[PBEsol] Ta-Pt compound Ta₂Pt [I4/mcm] (remark: without LO-TO splitting): highest-frequency Γ mode without LO–TO splitting = 281 1/cm